Compound	Space group	System	Functional	Remark	Result
La$_{2}$Pd$_{4}$P$_{3}$	I-4m2	-	HSE06	-	DOS within ~0.2 eV of E$_{F}$ 0.179 states/eV per atom
Ge$_{6}$SiC(11-20) slab	R3m	slab thickness = 9.5 Å	PBEsol	-	DOS within ~0.2 eV of E$_{F}$ 0.231 states/eV per atom
VMoP$_{2}$(10-10) slab	P-3m1	slab thickness = 5.4 Å	AM05	-	DOS within ~0.2 eV of E$_{F}$ 0.684 states/eV per atom
Y$_{2}$Ga$_{2}$Se(11-20) slab	R-3m	slab thickness = 6.1 Å	HSE06	-	DOS within ~0.2 eV of E$_{F}$ 0.529 states/eV per atom
BaAu$_{6}$Ge	R-3m	-	PBEsol	-	DOS within ~0.2 eV of E$_{F}$ 0.334 states/eV per atom; G$_{H}$ 15.45 GPa; E$_{Hill}$ 43.96 GPa; elastic constant C$_{11}$ 148.6 GPa; elastic constant C$_{12}$ 89.48 GPa; elastic constant C$_{13}$ 68.54 GPa
BaPdSn(001) slab	P2$_{1}$3	slab thickness = 10.6 Å	HISS	-	DOS within ~0.2 eV of E$_{F}$ 0.405 states/eV per atom
Hf$_{2}$TaSn$_{2}$Se$_{10}$	C2/m	sheet, 2 ML	PBEsol	doubtful: the cells may differ in a second way, such as a distortion that only some of them made, so their differences needn't come from the stated change	DOS within ~0.2 eV of E$_{F}$ 0.138 states/eV per atom
Sc$_{2}$Zr$_{3}$Zn$_{2}$(11-20) slab	R3m	slab thickness = 4.8 Å	PBEsol	doubtful: the average over energy may be far from the value at the Fermi level itself, and can even change the other way	DOS within ~0.2 eV of E$_{F}$ 1.271 states/eV per atom
CaNiCN	P4/nmm	-	r2SCAN	-	DOS within ~0.2 eV of E$_{F}$ 0.286 states/eV per atom
TiNb$_{3}$Ga$_{2}$	-	(010) film, ~13 Å thick, indexed on the ordered crystal's axes	HSE06	-	DOS within ~0.2 eV of E$_{F}$ 0.717 states/eV per atom
Sr$_{3}$Au$_{2}$Ga$_{4}$(110) slab	C2/m	slab thickness = 8.3 Å	HSE06	-	DOS within ~0.2 eV of E$_{F}$ 0.482 states/eV per atom
BaSr$_{2}$Pd$_{2}$(100) slab	Cmc2$_{1}$	slab thickness = 4.5 Å	HSE06	-	DOS within ~0.2 eV of E$_{F}$ 0.605 states/eV per atom
Pt$_{5}$Cu	C2/m	-	WC	-	DOS within ~0.2 eV of E$_{F}$ 1.196 states/eV per atom
Sc3Ru2Ni	P4/mmm	(110) surface, 9.0 Å film	HSE06	-	DOS within ~0.2 eV of E$_{F}$ 0.501 states/eV per atom
YNi$_{4}$Sb$_{2}$(100) slab	P4$_{2}$/mnm	slab thickness = 11.1 Å	optPBE-vdW	doubtful: the cells may differ in a second way, such as a distortion that only some of them made, so their differences needn't come from the stated change	DOS within ~0.2 eV of E$_{F}$ 0.905 states/eV per atom
Ra$_{2}$SrPtO$_{6}$	Fm-3m	-	HSE06	-	DOS within ~0.2 eV of E$_{F}$ 0.957 states/eV per atom
La$_{3}$Ta$_{2}$N$_{6}$	-	(101) film, with a thickness of about 12 Å	HSE06	-	DOS within ~0.2 eV of E$_{F}$ 0.118 states/eV per atom
Y6GaAs2	-	(10-10) film, about 14 Å thick (on the ordered crystal's own axes), with Lu for the outermost Y	PBEsol	-	DOS within ~0.2 eV of E$_{F}$ 1.256 states/eV per atom
TaRuRhGa(100) slab	I-4m2	slab thickness = 4.1 Å	r2SCAN	-	DOS within ~0.2 eV of E$_{F}$ 0.830 states/eV per atom
TaSn$_{2}$Se$_{6}$	C2/m	-	r²SCAN+D3(BJ)	-	DOS within ~0.2 eV of E$_{F}$ 0.195 states/eV per atom
Pt$_{5}$In(010) slab	Cmmm	slab thickness = 11.9 Å	r2SCAN	-	DOS within ~0.2 eV of E$_{F}$ 0.898 states/eV per atom
Mg3YCu3	-	(0001) film, about 9 Å thick (on the ordered crystal's own axes), with Li for the outermost Mg	HSE12s	-	DOS within ~0.2 eV of E$_{F}$ 0.472 states/eV per atom
TiPtNiZn(100) slab	I-4m2	slab thickness = 5.7 Å	rMS-RPBEl	-	DOS within ~0.2 eV of E$_{F}$ 0.857 states/eV per atom
Cu$_{8}$Se(100) slab	I4/mmm	slab thickness = 15.6 Å	HSE06	doubtful	DOS within ~0.2 eV of E$_{F}$ 0.220 states/eV per atom